Relaxed structures from a DFT study of interstitial H in amorphous In-Ga-Sn-Zn oxide (In:Ga:Sn:Zn = 2:1:1:2)

They can include metastable forms and reference structures, such as a clean host or a free molecule. Learned potentials proposed many of the starting structures, and made any amorphous part.

A periodic cell (Ga10HIn20O85Sn10Zn20, charge +1), relaxed in r2SCAN:
146
Lattice="12.1761 0 0 0 12.1761 0 0 0 12.1761" pbc="T T T"
Zn 3.139 5.357 0.16
O 8.951 12.069 0.208
O 0.349 0.354 0.32
In 9.92 2.712 0.329
Ga 6.581 3.744 0.375
O 4.756 3.846 0.417
O 3.137 11.773 0.655
O 7.611 2.279 0.892
Zn 9.661 10.375 0.946
O 2.26 2.379 1.008
In 7.004 0.151 1.093
O 1.554 8.071 1.078
H 9.861 0.529 1.182
Ga 6.019 6.67 1.199
Zn 0.711 3.562 1.319
O 1.523 5.255 1.296
O 7.183 5.242 1.375
In 9.393 5.997 1.421
O 4.212 6.474 1.493
Zn 3.539 8.317 1.491
O 11.114 7.186 1.598
Zn 12.119 9.201 1.644
Ga 3.87 2.931 1.719
O 6.581 8.37 1.66
O 10.247 1.18 1.874
O 9.765 3.986 1.989
O 5.592 10.995 2.006
O 4.68 1.433 2.42
Sn 0.693 6.66 2.406
In 0.135 0.545 2.474
O 8.436 10.693 2.529
O 11.465 10.812 2.506
Sn 3.797 11.687 2.589
Zn 8.116 2.796 2.744
Zn 8.182 8.68 2.844
O 3.182 9.713 2.807
O 0.291 2.666 3.079
O 7.162 0.747 3.232
O 3.408 3.861 3.227
O 8.571 6.781 3.183
Zn 3.959 5.688 3.407
O 2.151 0.513 3.474
O 6.437 3.482 3.487
O 0.48 8.472 3.574
In 9.275 0.216 3.702
O 2.33 6.711 3.773
O 11.833 5.628 3.908
In 6.564 10.885 3.874
In 10.821 3.663 4.021
O 5.588 6.589 3.971
In 7.226 5.343 4.099
O 9.881 8.876 4.214
Sn 5.643 1.781 4.271
O 9.209 2.261 4.291
In 2.115 2.632 4.311
Sn 2.347 8.759 4.441
In 11.686 10.21 4.511
O 4.71 11.809 4.493
O 11.229 0.242 4.562
O 7.068 9.036 4.69
O 9.241 4.85 4.838
In 10.08 6.8 4.797
Ga 5.697 7.911 5.25
O 1.53 10.44 5.191
O 8.27 11.38 5.298
O 3.923 1.978 5.426
O 4.077 8.705 5.436
In 1.094 5.949 5.528
In 2.777 12.063 5.612
O 1.479 3.966 5.76
O 6.83 1.775 5.938
Sn 8.866 9.478 5.864
In 8.428 3.279 6.109
O 6.959 4.813 6.118
Ga 11.331 1.262 6.151
O 10.944 3.09 6.199
O 1.67 7.803 6.184
O 1.016 1.159 6.385
O 10.846 9.827 6.437
O 4.065 5.601 6.519
O 11.375 6.553 6.516
O 8.766 7.548 6.533
Zn 3.511 7.494 7.028
Zn 2.962 4.112 7.072
O 5.969 7.543 7.065
In 7.829 0.123 7.224
Zn 12.169 8.204 7.182
O 10.135 0.434 7.339
Zn 4.961 1.851 7.257
Zn 12.167 4.157 7.57
Sn 5.803 5.433 7.617
O 7.993 10.048 7.588
O 2.859 11.841 7.639
O 5.791 0.168 7.755
Zn 10.001 6.405 8.025
O 3.211 2.518 8.139
O 8.571 2.782 8.126
O 1.587 5.327 8.057
In 11.14 10.93 8.229
O 5.748 3.465 8.279
Sn 7.572 8.165 8.297
Sn 1.674 1.174 8.396
O 3.346 8.463 8.646
O 0.298 9.317 8.604
O 0.196 2.587 8.823
O 7.373 6.161 8.772
In 2.208 10.191 8.83
O 10.724 4.817 8.893
Zn 10.336 2.817 8.97
O 9.437 7.939 9.113
O 4.513 5.869 9.197
O 0.631 11.845 9.257
O 7.759 0.527 9.454
Sn 7.099 2.579 9.488
Ga 2.663 5.642 9.48
In 5.687 11.828 9.748
O 6.394 8.999 9.78
O 3.793 11.117 10.03
Zn 3.904 2.768 10.101
In 4.635 7.761 10.118
O 10.279 11.015 10.087
O 2.258 1.564 10.431
O 5.51 1.738 10.442
Ga 9.188 0.181 10.581
O 9.733 1.97 10.626
Zn 0.951 3.174 10.553
Zn 7.711 5.907 10.647
O 2.631 4.212 10.677
O 12.006 7.106 10.736
Zn 11.167 5.346 10.754
O 7.383 3.976 10.893
O 2.735 6.864 10.929
In 10.226 8.232 10.999
O 1.71 9.749 11.046
Zn 12.106 11.121 11.122
Ga 1.285 7.956 11.387
O 9.455 6.119 11.518
O 6.257 7.019 11.521
Ga 3.37 10.413 11.615
O 6.434 11.126 11.605
O 11.743 3.71 11.845
Sn 6.663 9.139 11.909
O 4.465 8.993 12.004
Ga 2.03 0.917 12.11
O 8.628 8.961 12.149
O 11.26 9.664 12.161

A periodic cell (Ga10HIn20O85Sn10Zn20, charge +1), relaxed in HSE06:
146
Lattice="12.1761 0 0 0 12.1761 0 0 0 12.1761" pbc="T T T"
Zn 3.127 5.366 0.163
O 8.94 12.079 0.204
O 0.368 0.348 0.344
In 9.944 2.7 0.346
Ga 6.589 3.729 0.361
O 4.769 3.834 0.426
O 3.148 11.77 0.664
O 7.601 2.265 0.898
Zn 9.628 10.374 0.921
O 2.274 2.38 1.012
In 7.013 0.136 1.102
O 1.544 8.069 1.072
H 9.857 0.524 1.197
Ga 6.026 6.665 1.176
Zn 0.727 3.564 1.331
O 7.184 5.237 1.346
O 1.518 5.266 1.315
In 9.39 5.976 1.437
O 4.223 6.48 1.485
Zn 3.533 8.318 1.479
O 11.104 7.166 1.602
O 6.594 8.362 1.629
Zn 12.123 9.212 1.633
Ga 3.885 2.924 1.72
O 10.245 1.169 1.877
O 9.766 3.973 1.99
O 5.599 11.01 2.024
O 4.675 1.429 2.443
Sn 0.68 6.67 2.406
In 0.135 0.543 2.49
O 8.446 10.698 2.54
O 11.503 10.812 2.523
Sn 3.801 11.684 2.599
Zn 8.117 2.791 2.744
O 3.184 9.713 2.807
Zn 8.157 8.67 2.863
O 0.29 2.66 3.091
O 7.159 0.743 3.241
O 3.42 3.861 3.218
O 8.562 6.761 3.189
Zn 3.955 5.701 3.392
O 2.156 0.516 3.478
O 6.455 3.477 3.516
O 0.481 8.468 3.571
In 9.267 0.216 3.72
O 2.318 6.717 3.758
O 11.82 5.63 3.905
In 6.562 10.897 3.886
In 10.819 3.657 4.037
O 5.594 6.582 3.986
In 7.219 5.34 4.122
O 9.875 8.859 4.23
Sn 5.646 1.779 4.272
O 9.21 2.257 4.3
In 2.132 2.642 4.295
Sn 2.345 8.754 4.429
In 11.685 10.202 4.509
O 4.7 11.799 4.495
O 11.215 0.236 4.563
O 7.059 9.048 4.687
O 9.238 4.838 4.844
In 10.063 6.789 4.808
O 1.531 10.429 5.174
Ga 5.697 7.915 5.25
O 8.264 11.373 5.306
O 3.93 1.973 5.412
O 4.068 8.687 5.421
In 1.074 5.949 5.504
In 2.756 12.059 5.605
O 1.502 3.982 5.731
O 6.826 1.761 5.934
Sn 8.87 9.479 5.865
Ga 11.326 1.259 6.15
In 8.405 3.268 6.104
O 6.97 4.819 6.132
O 10.966 3.086 6.189
O 1.671 7.786 6.16
O 1.005 1.141 6.398
O 10.841 9.845 6.429
O 4.081 5.604 6.535
O 11.373 6.565 6.509
O 8.768 7.562 6.537
Zn 3.506 7.499 7.024
Zn 2.96 4.118 7.066
O 5.984 7.546 7.059
In 7.829 0.101 7.234
Zn 0.009 8.228 7.15
O 10.128 0.423 7.328
Zn 4.956 1.841 7.25
Zn 0.001 4.151 7.586
Sn 5.805 5.441 7.618
O 7.995 10.036 7.583
O 2.854 11.844 7.626
O 5.812 0.176 7.782
Zn 10.021 6.413 8.034
O 3.202 2.51 8.134
O 8.565 2.796 8.12
O 1.598 5.317 8.062
In 11.156 10.946 8.227
O 5.746 3.473 8.262
Sn 7.574 8.159 8.294
Sn 1.673 1.173 8.391
O 3.346 8.477 8.642
O 0.317 9.346 8.57
O 0.201 2.578 8.823
O 7.359 6.168 8.772
In 2.218 10.205 8.829
O 10.738 4.822 8.908
Zn 10.324 2.84 8.988
O 9.423 7.926 9.129
O 4.511 5.882 9.191
O 0.646 11.85 9.249
O 7.765 0.555 9.461
Sn 7.085 2.587 9.463
Ga 2.67 5.637 9.484
O 6.394 8.979 9.772
In 5.685 11.854 9.768
O 3.802 11.121 10.029
Zn 3.887 2.761 10.093
In 4.629 7.768 10.102
O 10.298 11.062 10.077
O 2.251 1.555 10.44
O 5.509 1.75 10.421
Ga 9.193 0.206 10.582
O 9.756 1.981 10.648
Zn 0.952 3.159 10.556
Zn 7.705 5.898 10.647
O 2.628 4.215 10.68
O 11.997 7.12 10.745
Zn 11.164 5.352 10.776
O 7.375 3.959 10.875
O 2.727 6.869 10.919
In 10.212 8.214 11.013
O 1.713 9.754 11.046
Zn 12.1 11.127 11.129
Ga 1.284 7.963 11.381
O 9.447 6.118 11.54
O 6.248 7.024 11.507
Ga 3.373 10.42 11.611
O 6.423 11.118 11.609
O 11.751 3.707 11.858
Sn 6.654 9.131 11.885
O 4.462 8.995 11.989
Ga 2.04 0.916 12.125
O 8.61 8.979 12.105
O 11.237 9.662 12.159

A periodic cell (Ga10HIn20O85Sn10Zn20, charge -1), relaxed in r2SCAN:
146
Lattice="12.1761 0 0 0 12.1761 0 0 0 12.1761" pbc="T T T"
O 8.947 0.039 0.079
Zn 3.094 5.326 0.187
O 0.373 0.422 0.297
In 9.841 2.203 0.268
Ga 6.54 3.781 0.414
O 4.708 3.858 0.427
O 8.649 8.877 0.382
O 3.13 11.754 0.632
O 7.55 2.294 0.904
O 2.234 2.406 1.004
In 7.021 0.194 1.077
O 1.519 8.079 1.05
Zn 9.832 10.722 1.051
Zn 0.602 3.542 1.276
O 1.439 5.247 1.281
Ga 5.995 6.688 1.291
O 7.148 5.253 1.462
In 9.408 5.895 1.457
O 4.176 6.461 1.515
Zn 3.522 8.303 1.491
Zn 12.101 9.216 1.494
O 11.077 7.246 1.555
Ga 3.836 2.938 1.723
O 6.459 8.409 1.763
O 10.298 1.212 2.04
O 9.776 3.907 1.961
O 5.601 11.022 1.954
O 4.667 1.43 2.378
Sn 0.66 6.687 2.396
O 11.49 10.79 2.417
In 0.11 0.597 2.455
O 8.449 10.764 2.529
Zn 8.335 8.71 2.579
Sn 3.797 11.67 2.563
Zn 8.165 2.844 2.726
O 3.185 9.694 2.802
O 0.345 2.712 3.103
O 7.149 0.756 3.231
O 3.449 3.859 3.244
O 8.579 6.822 3.164
O 2.154 0.479 3.418
Zn 3.944 5.693 3.446
O 6.457 3.498 3.469
O 0.48 8.483 3.568
In 9.298 0.302 3.696
O 2.308 6.713 3.758
In 6.605 10.875 3.81
O 11.784 5.668 3.873
In 10.803 3.665 3.957
O 5.586 6.599 4.005
In 7.229 5.355 4.099
Sn 5.628 1.801 4.213
O 9.877 8.935 4.208
In 2.136 2.614 4.324
O 9.173 2.302 4.365
Sn 2.348 8.741 4.444
O 4.724 11.763 4.443
O 11.309 0.234 4.533
In 11.697 10.219 4.462
O 9.239 4.876 4.838
In 10.04 6.844 4.795
O 7.075 9.101 4.754
O 1.544 10.433 5.195
Ga 5.733 7.941 5.279
O 8.333 11.478 5.342
O 3.933 1.945 5.38
O 4.08 8.685 5.443
In 1.011 5.932 5.542
In 2.864 12.045 5.578
O 1.613 4.032 5.695
O 6.728 1.825 5.894
Sn 8.868 9.548 5.867
Ga 11.558 1.335 6.049
O 11.112 3.138 6.098
In 8.413 3.291 6.13
O 6.991 4.846 6.144
O 1.696 7.77 6.191
O 1.237 1.255 6.291
O 10.874 9.869 6.434
O 11.363 6.645 6.464
O 4.13 5.579 6.595
O 8.805 7.626 6.583
Zn 3.547 7.455 7.026
Zn 2.948 4.122 7.087
O 5.995 7.556 7.092
Zn 0.009 8.277 7.105
In 7.704 0.223 7.207
O 10.552 0.522 7.346
Zn 5.09 1.963 7.257
O 7.995 10.096 7.598
O 2.914 11.789 7.598
O 5.689 0.168 7.722
Zn 11.983 4.067 7.727
Sn 5.858 5.408 7.695
O 8.55 2.264 7.913
O 1.552 5.24 8.106
Zn 10.079 6.549 8.076
O 3.334 2.549 8.161
In 11.286 10.952 8.234
Sn 7.596 8.211 8.329
Sn 1.826 1.167 8.383
O 5.983 3.449 8.356
O 0.322 9.29 8.609
O 3.369 8.406 8.658
O 0.218 2.432 8.842
O 10.683 4.938 8.85
O 7.394 6.213 8.808
In 2.272 10.151 8.817
Zn 10.396 1.681 9.013
O 9.438 8.003 9.23
O 4.531 5.824 9.262
O 0.851 11.789 9.25
O 7.73 0.352 9.435
Ga 2.665 5.596 9.493
Sn 7.381 2.538 9.641
In 5.665 11.884 9.741
O 6.4 8.952 9.841
O 10.535 11.926 9.946
O 3.833 11.064 10.034
Zn 4.043 2.804 10.154
In 4.654 7.728 10.16
H 8.687 10.002 10.322
O 2.387 1.553 10.425
O 5.64 1.737 10.488
O 9.296 2.438 10.468
Ga 8.822 11.517 10.539
Zn 0.96 3.122 10.55
O 2.633 4.174 10.695
Zn 11.029 5.166 10.729
Zn 7.679 5.92 10.68
O 11.945 7.028 10.829
O 7.109 4.107 10.896
O 2.726 6.831 10.935
O 1.719 9.694 11.028
Zn 12.122 11.28 11.067
In 10.165 8.13 11.205
Ga 1.257 7.907 11.343
O 9.414 6.08 11.562
O 6.276 7.044 11.615
Ga 3.352 10.376 11.611
O 6.512 11.101 11.599
O 11.674 3.508 11.806
O 4.463 8.981 12.021
Sn 6.688 9.127 11.994
O 11.181 9.82 12.008
Ga 2.073 0.942 12.103

A periodic cell (Ga10HIn20O85Sn10Zn20, charge -1), relaxed in HSE06:
146
Lattice="12.1761 0 0 0 12.1761 0 0 0 12.1761" pbc="T T T"
O 8.948 0.025 0.071
Zn 3.073 5.336 0.188
O 0.39 0.406 0.316
In 9.824 2.194 0.267
O 4.727 3.831 0.419
Ga 6.555 3.759 0.4
O 8.639 8.889 0.374
O 3.144 11.751 0.638
O 7.557 2.272 0.913
O 2.239 2.411 0.999
In 7.053 0.157 1.102
O 1.512 8.074 1.05
Zn 9.829 10.72 1.06
Zn 0.597 3.541 1.284
O 1.425 5.251 1.297
Ga 5.998 6.674 1.259
O 7.146 5.242 1.439
In 9.406 5.892 1.469
O 4.183 6.456 1.502
Zn 3.521 8.301 1.482
Zn 12.085 9.205 1.503
O 11.075 7.23 1.574
Ga 3.844 2.931 1.713
O 6.456 8.395 1.732
O 10.283 1.207 2.037
O 9.777 3.915 1.978
O 5.605 11.036 1.985
O 4.655 1.429 2.396
Sn 0.654 6.693 2.4
O 11.484 10.791 2.428
In 0.094 0.596 2.462
O 8.438 10.783 2.542
Zn 8.294 8.709 2.591
Sn 3.795 11.668 2.571
Zn 8.174 2.847 2.73
O 3.186 9.694 2.8
O 0.335 2.705 3.112
O 3.462 3.858 3.226
O 8.571 6.811 3.168
O 7.14 0.762 3.251
O 2.149 0.479 3.407
Zn 3.938 5.703 3.431
O 6.48 3.499 3.498
O 0.479 8.489 3.567
In 9.294 0.311 3.712
O 2.302 6.731 3.736
In 6.594 10.902 3.837
O 11.776 5.678 3.876
In 10.797 3.673 3.977
O 5.589 6.596 4.02
In 7.225 5.362 4.117
Sn 5.615 1.814 4.206
O 9.867 8.928 4.222
In 2.144 2.627 4.302
O 9.178 2.302 4.385
Sn 2.346 8.745 4.433
O 4.7 11.756 4.448
O 11.304 0.235 4.533
In 11.692 10.217 4.458
O 7.067 9.12 4.747
In 10.023 6.84 4.806
O 9.229 4.873 4.853
O 1.541 10.431 5.178
Ga 5.732 7.949 5.277
O 3.928 1.949 5.357
O 4.073 8.674 5.427
O 8.334 11.483 5.359
In 0.992 5.938 5.524
O 1.662 4.071 5.647
In 2.845 12.053 5.569
O 6.697 1.808 5.889
Sn 8.866 9.551 5.868
Ga 11.586 1.35 6.037
O 11.171 3.152 6.079
In 8.352 3.27 6.117
O 6.986 4.849 6.151
O 1.699 7.758 6.165
O 1.258 1.267 6.288
O 10.865 9.888 6.425
O 11.361 6.661 6.459
O 4.144 5.583 6.624
O 8.804 7.638 6.58
Zn 3.548 7.464 7.02
Zn 2.942 4.128 7.081
O 6.007 7.562 7.085
Zn 0.026 8.299 7.073
In 7.668 0.203 7.212
Zn 5.083 1.961 7.264
O 10.617 0.538 7.351
O 7.977 10.083 7.584
O 2.895 11.792 7.585
Zn 11.984 4.068 7.749
Sn 5.86 5.413 7.703
O 5.68 0.17 7.751
O 8.531 2.235 7.888
O 1.562 5.229 8.116
Zn 10.079 6.552 8.078
O 3.332 2.546 8.164
In 11.326 10.968 8.216
O 6.006 3.457 8.349
Sn 7.591 8.21 8.324
Sn 1.833 1.17 8.385
O 0.354 9.318 8.569
O 3.379 8.422 8.654
O 0.238 2.429 8.846
O 7.385 6.22 8.803
In 2.291 10.165 8.821
O 10.689 4.948 8.864
Zn 10.411 1.657 9.016
O 9.418 7.997 9.237
O 4.533 5.834 9.268
O 0.869 11.8 9.258
O 7.73 0.338 9.432
Ga 2.674 5.591 9.497
Sn 7.39 2.526 9.624
O 6.403 8.936 9.839
In 5.672 11.896 9.766
O 10.542 11.888 9.93
O 3.847 11.068 10.038
Zn 4.037 2.797 10.162
In 4.648 7.735 10.151
H 8.662 9.991 10.32
O 2.389 1.548 10.438
O 5.655 1.745 10.468
O 9.293 2.396 10.463
Ga 8.83 11.51 10.531
Zn 0.965 3.111 10.562
O 2.634 4.179 10.703
Zn 11.023 5.187 10.744
Zn 7.679 5.91 10.675
O 11.93 7.057 10.84
O 7.151 4.081 10.892
O 2.712 6.838 10.924
O 1.729 9.698 11.029
Zn 12.124 11.273 11.074
In 10.148 8.14 11.203
Ga 1.252 7.917 11.345
O 9.408 6.095 11.584
O 6.276 7.045 11.598
Ga 3.36 10.38 11.61
O 6.501 11.089 11.619
O 11.665 3.501 11.81
O 4.462 8.977 12.008
Sn 6.691 9.116 11.975
O 11.175 9.81 12.014
Ga 2.081 0.937 12.118

A periodic cell (Ga10HIn20O85Sn10Zn20, charge +1), relaxed in r2SCAN:
146
Lattice="12.1761 0 0 0 12.1761 0 0 0 12.1761" pbc="T T T"
O 11.236 9.694 0.039
O 8.896 0.09 0.12
Zn 3.162 5.315 0.231
In 9.931 2.325 0.422
Ga 6.498 3.766 0.408
O 4.661 3.79 0.495
H 11.745 0.327 0.649
O 2.955 11.689 0.707
Zn 9.613 10.559 0.759
O 7.547 2.32 0.901
In 6.918 0.269 0.967
O 2.129 2.237 1.139
O 1.575 8.062 1.053
Ga 6.054 6.715 1.238
O 1.518 5.232 1.327
Zn 0.653 3.555 1.391
O 7.143 5.231 1.422
In 9.397 5.828 1.445
O 4.245 6.476 1.515
O 11.085 7.053 1.486
Zn 3.561 8.299 1.484
Zn 0.225 9.409 1.553
O 6.638 8.412 1.665
Ga 3.772 2.861 1.792
O 10.643 1.074 1.944
O 5.613 11.006 1.898
O 9.775 3.837 1.988
O 4.709 1.391 2.383
Sn 0.644 6.678 2.374
O 8.588 10.647 2.474
O 12.016 10.917 2.575
Sn 3.834 11.657 2.582
Zn 8.119 2.802 2.755
Zn 8.346 8.641 2.752
O 3.236 9.686 2.815
In 0.28 0.694 2.975
O 7.216 0.714 3.147
O 8.594 6.739 3.172
O 0.428 2.797 3.296
O 3.409 3.832 3.296
Zn 3.968 5.67 3.411
O 6.444 3.438 3.522
O 0.514 8.443 3.544
In 9.365 0.224 3.557
O 2.317 0.552 3.618
In 6.682 10.829 3.715
O 2.333 6.688 3.762
O 11.801 5.649 3.904
In 10.811 3.651 4.035
O 5.592 6.589 3.977
In 7.212 5.324 4.107
O 9.944 8.842 4.178
Sn 5.714 1.698 4.267
O 9.236 2.22 4.281
Sn 2.38 8.726 4.443
O 4.837 11.766 4.449
In 11.753 10.15 4.511
In 2.21 2.679 4.563
O 11.229 0.181 4.678
O 7.105 9.018 4.651
O 9.228 4.823 4.83
In 10.063 6.769 4.837
O 1.607 10.415 5.218
O 8.336 11.366 5.202
Ga 5.732 7.92 5.254
O 4.032 1.923 5.475
In 1.073 5.967 5.475
O 4.096 8.685 5.458
In 2.936 11.993 5.632
Sn 8.885 9.475 5.801
O 6.908 1.731 5.934
O 1.474 4.034 5.922
In 8.46 3.261 6.124
O 6.969 4.792 6.121
Ga 11.33 1.283 6.218
O 10.922 3.099 6.229
O 1.673 7.789 6.193
O 1.053 1.224 6.349
O 10.873 9.772 6.409
O 8.796 7.566 6.527
O 4.095 5.601 6.558
O 11.383 6.507 6.556
Zn 3.518 7.47 7.045
In 7.782 0.069 7.131
O 6.011 7.543 7.066
Zn 2.97 4.19 7.22
Zn 0.007 8.153 7.231
Zn 4.996 1.864 7.289
O 10.114 0.444 7.359
O 8.039 10.049 7.546
Zn 0.028 4.208 7.619
Sn 5.844 5.423 7.633
O 2.88 11.85 7.646
O 5.723 0.092 7.665
Zn 10.052 6.41 8.123
O 3.217 2.524 8.179
O 8.588 2.921 8.159
O 1.612 5.371 8.184
In 11.083 10.898 8.167
O 5.774 3.444 8.28
Sn 7.618 8.172 8.293
Sn 1.674 1.184 8.374
O 0.272 9.299 8.639
O 3.347 8.456 8.658
O 0.202 2.586 8.837
O 7.411 6.168 8.773
In 2.203 10.18 8.785
Zn 10.344 2.865 8.992
O 10.785 4.831 8.964
O 0.62 11.816 9.133
O 4.558 5.851 9.235
O 9.461 7.944 9.17
O 7.722 0.529 9.319
Sn 7.146 2.599 9.519
Ga 2.719 5.604 9.575
In 5.657 11.813 9.671
O 6.4 9.003 9.755
O 10.228 11.032 10.033
O 3.75 11.132 10.035
In 4.663 7.76 10.113
Zn 3.911 2.715 10.15
O 5.536 1.702 10.44
Ga 9.138 0.22 10.468
O 2.243 1.523 10.459
O 9.544 2.062 10.582
Zn 0.939 3.152 10.586
O 2.643 4.16 10.746
Zn 7.684 5.911 10.657
O 12.007 7.041 10.771
O 7.189 4.041 10.899
Zn 11.156 5.255 10.868
Zn 12.08 10.911 10.886
O 2.791 6.843 10.987
O 1.681 9.704 11.022
In 10.222 8.124 11.129
Ga 1.303 7.892 11.36
O 9.421 6.078 11.542
O 6.269 7.057 11.55
O 6.419 11.149 11.53
Ga 3.334 10.399 11.604
O 11.716 3.579 11.904
Sn 6.657 9.174 11.896
O 0.165 0.355 12.047
O 4.46 9.011 12.002
Ga 1.949 0.876 12.118
O 8.62 9.055 12.087

A periodic cell (Ga10HIn20O85Sn10Zn20, charge +1), relaxed in HSE06:
146
Lattice="12.1761 0 0 0 12.1761 0 0 0 12.1761" pbc="T T T"
O 11.225 9.681 0.039
O 8.89 0.068 0.118
Zn 3.155 5.324 0.228
In 9.962 2.327 0.44
Ga 6.516 3.739 0.386
O 4.682 3.782 0.491
H 11.766 0.322 0.67
O 2.99 11.697 0.709
Zn 9.597 10.541 0.765
O 7.542 2.291 0.907
In 6.953 0.229 0.99
O 2.155 2.248 1.134
O 1.566 8.062 1.055
Ga 6.06 6.699 1.203
O 1.525 5.245 1.348
Zn 0.678 3.561 1.398
O 7.15 5.22 1.378
In 9.39 5.821 1.453
O 4.256 6.482 1.505
O 11.082 7.02 1.502
Zn 3.56 8.304 1.473
O 6.646 8.394 1.626
Zn 0.217 9.414 1.553
Ga 3.797 2.862 1.787
O 5.621 11.019 1.935
O 10.641 1.065 1.951
O 9.773 3.833 1.987
O 4.698 1.395 2.422
Sn 0.639 6.682 2.378
O 8.576 10.658 2.489
O 12.021 10.916 2.594
Sn 3.839 11.66 2.597
Zn 8.118 2.801 2.752
Zn 8.295 8.635 2.786
O 3.231 9.694 2.815
In 0.261 0.687 3.002
O 7.21 0.718 3.169
O 8.582 6.72 3.178
O 0.42 2.787 3.302
O 3.421 3.842 3.278
Zn 3.966 5.69 3.397
O 6.46 3.44 3.55
O 0.511 8.441 3.543
In 9.354 0.226 3.572
O 2.304 0.554 3.618
O 2.324 6.699 3.754
In 6.673 10.856 3.753
O 11.797 5.65 3.908
In 10.807 3.65 4.045
O 5.602 6.58 3.992
In 7.21 5.322 4.135
O 9.932 8.832 4.193
Sn 5.714 1.707 4.275
O 9.239 2.221 4.283
Sn 2.375 8.725 4.431
In 2.225 2.697 4.528
In 11.743 10.138 4.508
O 4.815 11.769 4.463
O 7.096 9.031 4.643
O 11.211 0.174 4.683
O 9.23 4.817 4.838
In 10.051 6.764 4.841
Ga 5.729 7.924 5.249
O 1.598 10.404 5.204
O 8.328 11.362 5.217
O 4.088 8.672 5.436
O 4.03 1.935 5.46
In 1.059 5.967 5.463
In 2.892 11.999 5.622
Sn 8.884 9.477 5.806
O 6.91 1.72 5.934
O 1.492 4.042 5.89
In 8.452 3.252 6.124
O 6.987 4.798 6.14
Ga 11.317 1.28 6.221
O 10.924 3.093 6.225
O 1.675 7.777 6.17
O 1.032 1.205 6.364
O 10.865 9.79 6.404
O 11.38 6.526 6.547
O 8.791 7.577 6.521
O 4.107 5.606 6.564
Zn 3.516 7.481 7.036
In 7.787 0.06 7.15
O 6.02 7.546 7.055
Zn 2.97 4.191 7.205
Zn 0.024 8.18 7.199
Zn 4.972 1.848 7.282
O 10.105 0.428 7.351
O 8.028 10.037 7.54
Zn 0.039 4.197 7.631
Sn 5.84 5.435 7.627
O 2.872 11.855 7.63
O 5.752 0.108 7.704
Zn 10.072 6.412 8.122
O 3.202 2.515 8.171
O 8.578 2.917 8.162
O 1.621 5.362 8.178
In 11.103 10.91 8.164
O 5.756 3.457 8.253
Sn 7.616 8.165 8.285
Sn 1.667 1.183 8.369
O 0.295 9.325 8.608
O 3.352 8.473 8.65
O 0.212 2.582 8.832
O 7.387 6.174 8.771
In 2.216 10.195 8.787
Zn 10.332 2.886 9.017
O 10.796 4.833 8.976
O 0.63 11.823 9.13
O 4.548 5.865 9.222
O 9.445 7.928 9.169
O 7.734 0.561 9.347
Sn 7.105 2.601 9.476
Ga 2.717 5.607 9.573
O 6.401 8.983 9.747
In 5.66 11.835 9.698
O 10.241 11.04 10.017
O 3.76 11.135 10.033
Zn 3.882 2.713 10.138
In 4.656 7.764 10.096
O 5.518 1.716 10.409
Ga 9.16 0.228 10.476
O 2.233 1.518 10.466
O 9.655 2.025 10.616
Zn 0.934 3.139 10.588
O 2.637 4.17 10.743
Zn 7.683 5.892 10.651
O 11.995 7.067 10.78
O 7.221 4.001 10.879
Zn 11.154 5.273 10.887
Zn 12.076 10.914 10.892
O 2.777 6.852 10.974
O 1.688 9.712 11.027
In 10.206 8.127 11.12
Ga 1.299 7.904 11.364
O 6.26 7.053 11.525
O 6.396 11.135 11.546
O 9.414 6.087 11.557
Ga 3.343 10.406 11.6
O 11.733 3.594 11.919
Sn 6.654 9.159 11.868
O 4.46 9.01 11.986
O 8.608 9.068 12.044
O 0.199 0.327 12.083
Ga 1.969 0.877 12.131
